Simulation summary

Crystal; Space group; Case; Functional; Result
monoclinic ThRuSi2; #11; (102) slab; r2SCAN; surface energy γ 1.66 J m⁻²
monoclinic Cu2SiS3; #14; -; r2SCAN; magnetic moment 0.00 μB/atom